Calculated properties

formula; system; theory; remark; energy relative to 0.917 rutile TiO2 + 0.042 corundum Al2O3 [meV per formula unit]
Al-doped rutile TiO₂ with 2 Al replacing Ti and 1 O vacancy per 24 formula units; lowest-energy configuration found, zero stress; HSE06 on r2SCAN+rVV10 geometries; not checked against measurements; 68.7